In4S3Sb2 [P-3m1, No. 164] | rVV10 | incompressibility 41 GPa
HfK2O6W [Fm-3m, No. 225] | PET-MAD-S 1.6 (machine-learned potential) | incompressibility 171 GPa
Zn2SnSiP4 [I-4] | DFT-PBEsol | incompressibility 82 GPa
CoFe3Ni [Cmcm, No. 63] | DFT-PBEsol | incompressibility 200 GPa
KLuO2 [P63/mmc, No. 194] | DFT-PBEsol | incompressibility 93 GPa
Cl3InTl [R3, No. 146] | DFT-PBEsol | incompressibility 18 GPa
Co2Ga3HgNi2 [Fmmm, No. 69] | DFT-PBEsol | incompressibility 173 GPa
LiPt5 [C2/m, No. 12] | MACE-MPA-0 (machine-learned potential) | incompressibility 193 GPa
CaCo2PbSi [I4mm, No. 107] | DFT-PBEsol | incompressibility 87 GPa
Co4Fe3Ge [P4/mmm, No. 123] | DFT-PBEsol | incompressibility 211 GPa
Ta3Mo3Pt2 [R32] | DFT-r2SCAN | incompressibility 259 GPa
LaYGa2In2 [P-3m1] | PET-OMAD-S (machine-learned potential) | incompressibility 58 GPa
AlRu2Sn [P4/mmm, No. 123] | DFT-PBEsol | incompressibility 215 GPa
Ir2Se4Zn [Fd-3m, No. 227] | PET-OMAD-S (machine-learned potential) | incompressibility 94 GPa
Ga4In2PSb5 [P3m1, No. 156] | DFT-PBEsol | incompressibility 49 GPa
hexagonal close-packed ruthenium | DFT-PBEsol | incompressibility 351 GPa; vs observed: bulk modulus 320.8 GPa (298 K, isothermal)
Ti2HgBr4 [C2/m] | BEEF-vdW | incompressibility 11 GPa
Ge2S2SeSn [P3m1, No. 156] | DFT-r2SCAN (remark: doubtful: it relaxed to a cell whose proportions differ from the given one's by over 8%) | incompressibility 26 GPa
Ga4PN2Sb [P-4m2] | DFT-PBEsol | incompressibility 93 GPa
PbPt2SiZr2 [R3m, No. 160] | DFT-PBEsol | incompressibility 149 GPa
Ni8Ru [I4/mmm, No. 139] | MACE-MPA-0 (machine-learned potential) | incompressibility 215 GPa
TiCo4Cu3 [I4/mmm] | DFT-PBEsol | incompressibility 192 GPa
AgO2Sr [P4/mmm, No. 123] | DFT-PBEsol | incompressibility 107 GPa
Ba2I2O2Zn [C2/m, No. 12] | DFT-PBEsol | incompressibility 34 GPa
EuAg2GaGe [I4mm] | MACE-MPA-0 (machine-learned potential) | incompressibility 58 GPa
Cr8GaMg [P-1, No. 2] | MACE-MPA-0 (machine-learned potential) | incompressibility 148 GPa
rubidium tellurate [I4/mmm, No. 139] | DFT-PBEsol | incompressibility 59 GPa
Cr4TaTi [F-43m, No. 216] | MACE-MPA-0 (machine-learned potential) | incompressibility 194 GPa
Ru2Ti [Fd-3m, No. 227] | DFT-PBEsol | incompressibility 248 GPa
Ag2CdS2Se2Sn [Pm, No. 6] | PET-OMAD-S (machine-learned potential) | incompressibility 52 GPa
VZn3 [Fm-3m, No. 225] | DFT-HSE06 | incompressibility 88 GPa
AuCu2Rh [P4/mmm, No. 123] | DFT-PBEsol | incompressibility 195 GPa